Simulation summary

LiCa2CeSeS3 [Pnma]
functional: r²SCAN
mean surface energy of the equilibrium morphology: 0.46 J m⁻²
fractional area of the dominant set of symmetry-equivalent faces on the Wulff polyhedron: 67 %
equilibrium morphology flatness: 1.02
Wulff shape elongation: 1.03
sphericity Ψ of the equilibrium particle shape: 0.81
nanoparticle formation energy (size 5 nm): -2.109 eV/atom